{"compound": "O vacancy in the vicinity of the a-InGaZnO4/a-Al2O3 interface", "system": "1.4 Å into the amorphous Al2O3 from interface 2, total charge +1, reaction: H in the O vacancy → the vacancy + H on a nearby anion", "method": "r2SCAN + harmonic transition-state theory", "remark": "one path at one site in one model; only H's modes are counted; no tunnelling; not checked against measurements", "deuterium kinetic isotope effect (kH/kD) on the forward rate constant at 125 °C": 2.1, "deuterium kinetic isotope effect (kH/kD) on the forward rate constant at 400 °C": 1.7}
{"compound": "gaseous SF2Br", "system": "name: bromodifluorosulfur", "method": "r2SCAN-D4//ωB97X-D3(BJ)", "adiabatic IE [eV]": 8.20}
{"compound": "Al(CH3CH(CH2)CH3)2(N(CH3)2) adsorbed on Al-terminated Al3Ta(110)", "method": "RPBE//rev-vdW-DF2", "remark": "the same calculation in rev-vdW-DF2 missed its lab check", "adsorption energy, with more negative values meaning stronger binding [eV]": -0.19, "formation energy ΔEf with respect to solid aluminum and gaseous CH4, NH3 and H2 [eV]": 8.29}
{"compound": "Ti-substituted HfO2 (monoclinic, P21/c) with a Ti cation fraction of 6.25%", "system": "εxx = εyy = 0% referred to the polar phase's (111) plane, this phase's own lowest-energy orientation, one SQS realization, Hf30Ti2O64", "method": "r²SCAN", "remark": "not checked against measurements; the monoclinic phase is strongly distorted", "total energy difference with respect to the Pca2_1 ferroelectric film [meV per formula unit]": 7.1}
{"compound": "am-Al2O3 with a surface OH concentration of 7.2 per nm²", "system": "F atom (bonded to C) of intact adsorbed CH2F2, adsorbed at a surface density of 0.90 × 10¹⁴ per cm²", "method": "PBEsol ΔSCF on r2SCAN+rVV10 geometries", "remark": "its lab check passed, but had no case like this; one small patch, and a learned potential made the glass; the surface is metastable, as it has a lower form", "F 1s binding energy (referenced to the vacuum level of the adsorbate-free surface, calibrated to one measured line) [eV]": 693.57}
{"compound": "Fe–Ru pair (neutral atoms, isolated)", "system": "lowest electronic state found, relative to the separated-atom limit", "method": "scalar-relativistic CCSD(T)", "remark": "not checked against measurements", "E_int at R = 0.3 Å [eV]": 7450.8, "E_int at R = 0.35 Å [eV]": 4995.3, "E_int at R = 0.4 Å [eV]": 3477.0, "E_int at R = 0.45 Å [eV]": 2481.1, "E_int at R = 0.5 Å [eV]": 1818.3, "E_int at R = 0.6 Å [eV]": 997.8}
{"compound": "beta-Si3N4", "system": "Al atom occupying a Si lattice site (Al_Si), q = -1, defect density 1×10²⁰ cm⁻³, without phonon-carrier scattering", "method": "PBEsol (partly with r2SCAN force constants) + T-matrix and Boltzmann transport", "remark": "the same calculation in r2SCAN missed its lab check on dopants that give free carriers; the defect's scattering is probably a little low; this method makes the pure crystal's conductivity far too high", "mean phonon-defect scattering rate τ⁻¹ at 2 THz from the force-constant perturbation VK alone [ns⁻¹]": 0.16, "mean phonon-defect scattering rate τ⁻¹ at 3 THz from the force-constant perturbation VK alone [ns⁻¹]": 1.6, "mean phonon-defect scattering rate τ⁻¹ at 4 THz from the force-constant perturbation VK alone [ns⁻¹]": 2.5, "mean phonon-defect scattering rate τ⁻¹ at 6 THz from the force-constant perturbation VK alone [ns⁻¹]": 20, "mean phonon-defect scattering rate τ⁻¹ at 8 THz from the force-constant perturbation VK alone [ns⁻¹]": 50, "mean phonon-defect scattering rate τ⁻¹ at 12 THz from the force-constant perturbation VK alone [ns⁻¹]": 45}
{"compound": "CH3O(ads) on δ-Ni2Si(100), Ni termination, axes chosen so that b < a < c", "system": "simulation cell of 1.05 nm² in the surface plane", "method": "rev-vdW-DF2", "remark": "the surface itself rearranges; at best metastable in rev-vdW-DF2", "work function for an areal density of 11.5 adsorbates per nm² [eV]": 3.90, "mean Bader charge per adsorbate at 11.5 per nm² [e]": -0.70}